Simulation summary

| crystal | space group | system | theory | remark | surface formation energy [J/m²] |
|---|---|---|---|---|---|
| (110) Y2PtIn surface | P4/mmm | t_film = 12.5 Å | optB88-vdW | doubtful: it includes the strain energy of another functional's geometry | 1.2 |
| (100) Mg2ZnN2 surface | I4/mmm | t_film = 6.3 Å | r²SCAN | - | 1.7 |
| (110) VWGe4 surface | C2/m | t_film = 12.2 Å | LDA | doubtful: it includes the strain energy of another functional's geometry | 1.9 |
| (10-10) Pd2Au3CuSn6 surface | P-3m1 | t_film = 7.2 Å | PBEsol | - | 0.9 |
| Ir3Se2Te4 | C2/m | (100) surface, 9.7 Å film | SevenNet-l3i5 (machine-learned potential) | - | 0.4 |
| (100) AlB2P2As surface | I-4m2 | t_film = 8.6 Å | PBEsol+D3(BJ) | doubtful: it includes the strain energy of another functional's geometry | 1.6 |
| (0001) Co3Ga2Al2 surface | R-3m | t_film = 6.4 Å | HISS | doubtful: it includes the strain energy of another functional's geometry | 1.6 |
| (001) FeZn2 surface | Cmcm | t_film = 6.3 Å | HSE06 | doubtful: it includes the strain energy of another functional's geometry | 1.1 |
| (100) Si7C surface | I-42m | t_film = 5.2 Å | LDA | doubtful: it includes the strain energy of another functional's geometry | 1.6 |
| (110) Sr2PtH6 surface | Cmce | t_film = 10.2 Å | r²SCAN | - | 0.6 |
| BaOsF6 | R-3m | (11-20) surface, 11.3 Å film | SevenNet-l3i5+D3(BJ) (machine-learned potential) | - | 0.4 |
| MgScCuZn | F-43m | (110) surface, 6.8 Å film | PET-OMat-S (machine-learned potential) | - | 1.1 |